Simulation summary

C4H5DyN2O7S (P21/c) was studied in r²SCAN+rVV10, where its electron effective mass along [10−1] equals 7.9 mₑ, its electron effective mass m_e* at 6° to [101] equals 12 mₑ and its electron effective mass m_e* along the b direction equals 23 mₑ.

Within r²SCAN, YNiRhSi2 (I-4m2, No. 119) is found to have an EFG tensor eigenvalue V_zz for Rh of -3.59 ×10²¹ V/m², a rhodium electric field gradient (EFG) asymmetry parameter of 0.02, an EFG tensor eigenvalue V_zz for Si of -1.37 ×10²¹ V/m² and a silicon electric field gradient (EFG) asymmetry parameter of 0.95.

Within r²SCAN, Sr2RuIrIn4 (Amm2, No. 38) is found to have a wavelength of the reflectance dip of 430 nm and a reflectivity at the bottom of the spectral dip of 43 %.

Within r²SCAN, Mg2GaCrN4 (Pmn21) is found to have an E_VBM − E_VBM(opposite spin) of 1.54 eV and an onset of opposite-spin states above the bottom of the conduction band of 0.91 eV.

CsTcF8 (P4/nmm, No. 129) was studied in r²SCAN, where its average Bader volume of Cs equals 34.5 Å³, its average Bader volume of Tc equals 7.4 Å³ and its average Bader volume of F equals 14.3 Å³.

Within r²SCAN, BaO6H4 (P1, No. 1) is found to have an electron DOS effective mass of 1.3 mₑ, a N_c at 300 K of 3.8e+19 per cm³, an energy offset of the second conduction band from the first of 0.79 eV, a hole mass of 17 mₑ, a valence band DOS mass of 17 mₑ and an effective DOS N_v (T = 300 K) of 1.8e+21 per cm³.

CsK2PuI6 (R3, No. 146) was studied in r²SCAN+rVV10, where its first-neighbor distance r(Pu–I) equals 3.11 Å, its first-neighbor distance r(K–I) equals 3.41 Å and its first-neighbor distance r(Cs–I) equals 3.70 Å.

CaAgSi2 (Cmcm, No. 63) was studied in r²SCAN, where its unscreened plasma energy of the conduction electrons equals 4.20 eV, its smallest eigenvalue of the unscreened plasma frequency tensor equals 3.16 eV, its ħω of the lowest plasmon equals 14.57 eV, its absorptance averaged over the solar spectrum in the opaque limit equals 46 %, its luminous transmittance T_lum for a 10 nm thin film equals 36 % and its hyperbolic bandwidth equals 0.00 eV.